First-principles data

* tetragonal In₂AuSc₃ (P4/mmm, #123): r2SCAN meta-GGA density of states within about 0.2 eV of the Fermi level 0.735 states/eV per atom, Drude plasma energy (mean over directions) 3.942 eV, Drude plasma energy (in the basal plane) 3.656 eV, Drude plasma energy (along c) 4.459 eV, resistivity times mean free path, ρλ (mean over directions) 14.57 10⁻¹⁶ Ω m², resistivity times mean free path, ρλ (in the basal plane) 16.67 10⁻¹⁶ Ω m²
* CuAuCdSiTe4 (I-4): revPBE0 calculated band gap 1.53 eV
* ZnMoO4 (I41/a), at 4 GPa: TM calculated band gap 1.54 eV [measured: ZnMoO4 (wolframite, P2/c) at ambient pressure: band gap 3.22 eV]
* Mg2PbSe4 (I-42m): HSE06 hybrid DFT (remark: without LO-TO splitting) top optical phonon 277 cm⁻¹